Formula  Symmetry  Case  experiment  Method  Remark  Result
Lu5Y6AgO18  Cm  -  -  r²SCAN  -  V/N 14.3 Å^3/atom
NaGd2Os5Si5  P4/nmm  -  -  r²SCAN  the magnetic order is undecided  largest site-resolved magnetic moment 7.11 μ_B; μ_0M_s 0.19 T; magnitude of the spin polarization at the Fermi level 11 %; E(lowest non-FM order) − E(FM) -1 meV per magnetic atom
Co2NiSi(110) surface  F-43m  -  -  r²SCAN  -  surface energy γ 1.83 J m-2
Al3AsS3(010) surface  Cmc21  -  -  r²SCAN  -  surface energy γ 0.48 J m-2
Mg10ZnO10(OH)F  R3m  -  -  r²SCAN+rVV10  -  conduction-band density of states effective mass 0.41 m_e; hole DOS mass 2.28 m_e; minimum energy separation to the next conduction band for states near the CBM 1.58 eV; electron effective mass in the lightest direction 0.35 m_e; absolute CBM offset between spin channels 0.00 eV; vertical energy gap from the conduction band edge to the next band up 1.61 eV
RbNaNi2Rh2AlSi3  P4mm  -  -  r²SCAN+rVV10  -  ρ_calc 4.96 g/cm^3; energy relative to the most stable decomposition products 143 meV atom⁻¹; cohesion energy 4.62 eV atom⁻¹; DOS at the Fermi level 0.42 per eV per atom
Zn2PtO4(110) surface  P4122  -  -  r²SCAN  -  surface energy γ 1.46 J m-2
Cs2Li4SrGe16Si8P24  P4/m  -  -  HSE  -  theoretical band-gap energy 2.03 eV
LaAlN2  I-42d  -  -  r²SCAN+D4  -  ρ_calc 5.77 g/cm^3; energy relative to the most stable decomposition products 171 meV atom⁻¹
TlTa2S4(100) surface  Pmc21  another cut  -  r²SCAN  -  surface energy γ 0.29 J m-2
Ca23TiW7PoO48  P-1  -  -  r²SCANh  -  V/N 12.8 Å^3/atom
TiO2  C2/m  -  TiO2 (phase not stated): formation enthalpy = -3.151 eV/atom (298 K)  GGA-PBEsol  -  ΔH_f -3.10 eV atom⁻¹
CrTe3  P-1  -  -  r²SCAN+D4  -  largest site-resolved magnetic moment 3.00 μ_B; μ_0M_s 0.00 T; magnitude of the spin polarization at the Fermi level 0.00 %; E(lowest non-FM order) − E(FM) -10 meV per magnetic atom
KCuPtS3  C2/m  -  -  r²SCAN  -  ΔE for the lowest-energy site swap of two unlike atoms 2.30 eV
In8W7Se15S7  P3  -  -  r²SCAN  -  compression modulus 25 GPa
Pr2Ti3O9  P-3c1  -  -  r²SCAN  4f moments left out  magnetization M 0.00 μB per atom
MgNi8In3N2(11-1) surface  P2/m  no spin  -  r²SCAN  -  surface energy γ 1.27 J m-2
Be8BCl3F16  P6/m  (11-22) surface  -  r²SCAN  -  surface energy γ 0.41 J m-2
KZnP  P63/mmc  (11-24) surface  -  r²SCAN  -  VBM depth below vacuum 3.64 eV
Hf2SnN4  Imma  -  -  r²SCAN  -  ρ_calc 9.52 g/cm^3; energy relative to the most stable decomposition products 119 meV atom⁻¹; cohesion energy 6.15 eV atom⁻¹
MnBe2P2  P42/nmc  -  -  r²SCAN  -  V/N 15.2 Å^3/atom
Ta4CN3(10-11) surface  P-6m2  -  -  r²SCAN  -  surface energy γ 2.95 J m-2
La4PdCu2Si3HCl  R3m  -  -  r²SCAN  -  compression modulus 66 GPa
Mn2AlSi2  C2/m  -  -  r²SCAN  -  V/N 14.4 Å^3/atom